Computed values

formula & system & method & remark & length of the H atom's shortest bond, to S (charge state 0) [Å] & intrinsic atomic orbital (IAO) charge of the H atom (charge state 0) [e] & largest Hirshfeld spin of one atom, on W (charge state 0) [μB] \\
\hline
interstitially incorporated H close to where an amorphous HfO2 film meets a single layer of WS2 & monolayer WS2, 0.4 Å from interface 2, O CN = 1 at q = +1, Hf CN = 1 at q = -1 & HSE06+D3(BJ) & one site in one model & 1.399 & 0.07 & 0.51 \\